Formula & Case & Theory & Remark & Binding energy to a neighbouring Cu vacancy (positive if they attract) [eV] \\
\hline
Sb_Cu in a-Cu$_{50}$Zr$_{50}$ & mean value over the sites sampled & DFT-r2SCAN & not checked against measurements; a learned potential made the glass; only 2 sites gave a value; sites were chosen for an easy hop of the host's atom & 0.42 \\